Computed values

Within DFT-PBEsol, Sc3VC2P2 in P-3m1 is found to have a softest optical mode frequency at q = 0 (negative if unstable) of 68.38 1/cm.

Within PET-OMat-S (machine-learned potential), Ca2RbCsSb2 in P4mm is found to have a Voigt–Reuss–Hill shear modulus of 8.85 GPa, an E_Hill of 22.64 GPa, a single-crystal elastic constant C11 of 34.47 GPa, a single-crystal elastic constant C12 of 5.47 GPa, a single-crystal elastic constant C13 of 11.92 GPa and a single-crystal elastic constant C33 of 26.53 GPa.

SiSn in P3m1 was studied in DFT (LDA), where its hole eff. mass (directional harmonic avg.) equals 0.133 m_0.

Within MS-PBEl, Be2Hg3S4Se in Imm2 is found to have a hole eff. mass (directional harmonic avg.) of 0.250 m_0.